formula & space group & system & theory & lower vibrational energy ħω of Cl perpendicular to the migration path (host atoms fixed) [meV] & upper local-mode energy ħω_⊥ of chlorine transverse to the path (frozen host) [meV] \\
\hline
NiAl & Pm$\bar{3}$m, no. 221 & $\mathrm{Cl_{i}}$ diffusion, at the highest saddle for diffusion in three dimensions, Cl next to 2 Ni and 3 Al & r²SCAN & 49 & 50 \\